Crystal; Symmetry; Functional; Result
AgAu3Al; P2_1/c; r²SCAN; N(EF) including spin-orbit coupling 0.28 per eV per atom
V2WSi2; P4/mbm; r²SCAN; "N(EF) including spin-orbit coupling 0.70 per eV per atom; cohesive energy including spin-orbit coupling 5.63 eV/atom"
Er2NiSn6; Cmmm; r²SCAN; N(EF) including spin-orbit coupling 0.32 per eV per atom
Mg4Au3Sn; R-3m; r²SCAN; N(EF) including spin-orbit coupling 0.29 per eV per atom
YbHgSn; P63mc; r²SCAN; N(EF) including spin-orbit coupling 0.44 per eV per atom
PtAu2Sn8; C2/m; r²SCAN; N(EF) including spin-orbit coupling 0.39 per eV per atom
La2Pd2Sn; Immm; r²SCAN; N(EF) including spin-orbit coupling 0.30 per eV per atom
Ag6ReCl12; R-3; r2SCAN+rVV10; N(EF) including spin-orbit coupling 0.41 per eV per atom
Ca2HfRh5Si2; P4/mbm; r²SCAN; "N(EF) including spin-orbit coupling 0.27 per eV per atom; cohesive energy including spin-orbit coupling 5.46 eV/atom"
Y6NiBi2; P-62m; r2SCAN+rVV10; N(EF) including spin-orbit coupling 0.56 per eV per atom
Ta3NbMo2; P4/mmm; r²SCAN; N(EF) including spin-orbit coupling 0.93 per eV per atom
AuInSb2; P2/m; r2SCAN+rVV10; N(EF) including spin-orbit coupling 0.45 per eV per atom